Calculated properties

the reaction Ru(EtCp)(dmpd)* → Ru(EtCp)* + dmpd* on Ru(0001) precovered with 1.3 dmpd per nm², 1.59 nm² cell, dmpd: 2,4-dimethylpentadienyl by optB88-vdW//rev-vdW-DF2 (remark: the same calculation in rev-vdW-DF2 missed its lab check on clean surfaces' barriers; only an estimate, as no saddle converged; it binds differently on the clean surface; the clean surface's value is doubtful) → energy of the transition state less that on the clean surface, both relative to the gas 0.52 eV
loss of one Cl atom from adsorbed MoCl$_{5}$ to the Mo(110) surface, leaving MoCl$_{4}$* and Cl*, at an oxygen precoverage of 10.7 atoms per nm², cell cross-section 1.12 nm^2 by r²SCAN+rVV10//rev-vdW-DF2 (remark: the same calculation in rev-vdW-DF2 missed its lab check on clean surfaces' barriers; the layer has a lower arrangement that the search missed; the layer rearranges into a higher form than its reference, and a lower one may exist; the clean surface's value is doubtful; further bonds break past the saddle) → energy of the transition state less that on the clean surface, both relative to the gas 4.31 eV
dissociation of adsorbed NH$_{3}$ to adsorbed NH$_{2}$ and H on Ir(111) with 1.9 preadsorbed acetylacetonate ligands per nm², 1.61 nm² cell, acac: acetylacetonate by RPBE//rev-vdW-DF2 (remark: the clean surface's cell may differ in width) → energy of the transition state less that on the clean surface, both relative to the gas 0.11 eV
the reaction Ni(CH2CHCH2)(Cp)* → Ni(cyclo[CCHCHCHCH])(CH2CHCH2)* + H* on Si-terminated NiSi2(111) precovered with 5.2 I per nm², 1.15 nm² cell by rev-vdW-DF2 (remark: this method missed its lab check on clean surfaces' barriers; the surface itself rearranges; DFT didn't follow the whole path; it binds differently on the clean surface) → energy of the transition state less that on the clean surface, both relative to the gas 1.82 eV
reaction Ni(CH2CHCH2)(Cp)* → Ni(CH2CHCH2)* + (Cp)* on Ni/Si-terminated NiSi(111) precovered with 2.6 Si per nm², cell cross-section 1.16 nm^2 by RPBE//rev-vdW-DF2 (remark: the clean surface was searched harder than the layer; DFT didn't follow the whole path; the clean surface's value is doubtful; it binds differently on the clean surface) → energy of the transition state less that on the clean surface, both relative to the gas 0.67 eV
reaction Al(C2H5)3* → Al(C2H5)2* + C2H5* on Al/Ni-terminated NiAl(110) precovered with 3.0 (Cp) per nm², cell cross-section 1.64 nm^2 by RPBE//rev-vdW-DF2 (remark: it binds differently on the clean surface; the clean surface's cell may differ in width) → energy of the transition state less that on the clean surface, both relative to the gas 2.03 eV
formation of 2 CH* from C$_{2}$H$_{2}$* on Rh(111) at a precoverage of 6.0 CO nm⁻², cell cross-section 1.01 nm^2 by RPBE//rev-vdW-DF2 (remark: the clean surface's value is doubtful) → energy of the transition state less that on the clean surface, both relative to the gas 0.14 eV
reaction Si2H6* → SiH3SiH2* + H* on Si-terminated CoSi2(111) precovered with 3.6 CO per nm², cell cross-section 1.12 nm^2 by RPBE//rev-vdW-DF2 (remark: the clean surface's value is doubtful; it binds differently on the clean surface) → energy of the transition state less that on the clean surface, both relative to the gas 0.91 eV
reaction Ti(CH3)2Cp2* → Ti(cyclo[CCHCHCHCH])(CH3)2(Cp)* + H* on Si-terminated C54-TiSi2(111) precovered with 17.6 Ti per nm², cell cross-section 1.82 nm^2 by rev-vdW-DF2 (remark: this method missed its lab check on clean surfaces' barriers; the program warned about an electronic state; the barrier may be too low, as DFT didn't follow the whole path; the clean surface was searched harder than the layer; it binds differently on the clean surface) → energy of the transition state less that on the clean surface, both relative to the gas -3.09 eV
reaction H2* → 2 H* on Si-terminated tetragonal MoSi2(112) precovered with 16.9 F per nm², cell cross-section 1.24 nm^2 by optB88-vdW//rev-vdW-DF2 (remark: the same calculation in rev-vdW-DF2 missed its lab check on clean surfaces' barriers; the barrier may be too high, as the path starts above the reactants' lowest state; the surface itself rearranges; the layer rearranges into a higher form than its reference, and a lower one may exist; may include a further rebuilding of the surface; the saddle is mainly another motion than the bond's breaking; it binds differently on the clean surface) → energy of the transition state less that on the clean surface, both relative to the gas 0.49 eV
reaction Cu(dmap)2* → Cu(CH3N(CH3)CH2C(CH3)O)(dmap)* + H* on Al-terminated θ-CuAl2(001) precovered with 3.8 CH3 per nm², 1.83 nm² cell, dmap: 1-dimethylamino-2-propoxide by optB88-vdW//rev-vdW-DF2 (remark: the same calculation in rev-vdW-DF2 missed its lab check on clean surfaces' barriers; the barrier may be too high, as the path starts above the reactants' lowest state; the surface itself rearranges; the layer rearranges into a higher form than its reference, and a lower one may exist; the search may have missed a lower arrangement of the layer; it binds differently on the clean surface) → energy of the transition state less that on the clean surface, both relative to the gas 0.41 eV
Co(CH$_{2}$CHCH$_{2}$)* → Co(CH$_{2}$CHCH)* + H* on Si-precovered Co/Si-terminated CoSi(100) (15.4 Si/nm²), cell cross-section 1.17 nm^2 by r²SCAN+rVV10//rev-vdW-DF2 (remark: the same calculation in rev-vdW-DF2 missed its lab check on clean surfaces' barriers; the surface itself rearranges; the barrier may be too low, as DFT didn't follow the whole path; the slab's lower magnetic state isn't used) → energy of the transition state less that on the clean surface, both relative to the gas -0.30 eV